r2SCAN shifted to the HSE06 gap predicts that triclinic B₁₄Ba₄O₃₁Pb₂Zn₄ (space group P1) has an index of refraction at 589 nm for light polarized 35° from the c-axis of 1.71, a 589 nm refractive index along an indicatrix axis inclined at 28° to a of 1.77 and a principal refractive index at 589 nm (21° from b) of 1.79.
r2SCAN+U gives LiMoO2 (space group C2/m) an elastic tensor component C46 of -10.6 GPa.
hybrid DFT (HSE06) predicts that hexagonal CCaFFrO₃ (space group P6̄2m) has a computed smallest direct gap of 6.12 eV, a computed band gap including spin-orbit coupling of 6.11 eV and a computed SOC-corrected minimum direct gap of 6.11 eV.
DFT (r2SCAN) predicts that the 193Ir Mössbauer spectrum of NbRhIrPt (space group Pmmm) has a δ(Ir) relative to metallic Ir of 0.46 mm/s.